When crystalline Nb3ScN4 on top of a-HfO2, with 7 interfacial O atoms per nm² is calculated with r²SCAN with HSE06 band edges (remark: a learned potential made the glass; doubtful), the hole barrier is 2.687 eV.

When palladium contact on GaN, Pd(001)/GaN(0001), with magnesium on the gallium site at the interface (areal density 0.71 × 10¹⁴ cm⁻²) is calculated with r²SCAN (remark: an idealized interface; this method failed its lab check on Si and Ge), the shift of the electron barrier (doped less clean) is 0.06 eV.

When monolayer SnO on Td-MoTe2 is calculated with r²SCAN+rVV10 with HSE06 band edges (remark: this method failed a lab check: a barrier's change between two contacts, against spectra), the electron barrier is 2.424 eV and the hole barrier is 1.564 eV.

When the interface of InxGa1−xAs (x = 0.6875) with Al0.0625Ga0.9375As0.5625Sb0.4375 on a (001) InP substrate is calculated with HSE06 with spin–orbit coupling, the electron barrier from the first layer into the second is 0.562 eV, the hole barrier from the first layer into the second is -0.275 eV, the calculated first layer's gap is 0.477 eV and the calculated second layer's gap is 0.764 eV.

When cubic HfO2(111) with an orthorhombic Zn2SnO4(101) [spinel (111)] overlayer is calculated with r²SCAN+rVV10 with HSE06 band edges, the valence offset (film less substrate) is 2.33 eV and the conduction offset (film less substrate) is -0.29 eV.

When Sn in place of Al or Ga at the interface of Al0.5Ga0.5As on GaAs(001) (1.56×10¹⁴ per cm²) is calculated with r²SCAN, the energy relative to the main interface site (in place of Ga, in the interior of GaAs) is 0.06 eV, the energy relative to the main interface site (in place of Ga, in the eighth atomic layer of GaAs) is 0.06 eV, the energy relative to the main interface site (in place of Ga, in the fourth atomic layer of GaAs) is 0.06 eV, the energy relative to the main interface site (in place of Ga, in the second atomic layer of GaAs) is 0.04 eV, the energy relative to the main interface site (in place of Al, in the first atomic layer of Al0.5Ga0.5As) is 0.06 eV and the energy relative to the main interface site (in place of Ga, in the first atomic layer of Al0.5Ga0.5As) is 0.00 eV.

When Bi(0001) on MgSiN2(010) (β-NaFeO2 structure) is calculated with r²SCAN+rVV10, the spacing is 2.64 Å.

When crystalline Ta on amorphous ZrO2 with 7 O/nm² between them is calculated with r²SCAN (remark: a learned potential made the glass), the work function of the parted electrode is 5.073 eV and the unrelaxed work of separation is 2.785 J/m².

We ran r²SCAN+rVV10 on a cubic TiC(100)/cubic ScAuSn(100) junction (remark: this method failed a lab check: work of separation) and found that its work of separation is 1.46 J/m².

We ran a dielectric-dependent hybrid with spin–orbit coupling on the interface of KTaO3 with LaGaxSc1−xO3 (x = 0.5) on a (001) SrHf0.5Ti0.5O3 substrate and found that its hole barrier from the first layer into the second is -0.072 eV, its calculated first layer's gap is 3.755 eV and its calculated second layer's gap is 6.508 eV.

We ran r²SCAN+rVV10 on the NiAl(110)–MgGa2O4(001) interface (remark: this method failed its lab check) and found that its work of separation is 0.80 J/m², its work of adhesion (at most twice the metal's surface energy) is 0.80 J/m² and its contact angle is 127 degrees.

We ran r²SCAN+rVV10 on a tetragonal TiAlN2(001) [rock salt (100)]/orthorhombic SrZrO3(010) junction and found that its shortest distance across is 2.05 Å and its interface dipole is -1.07 eV.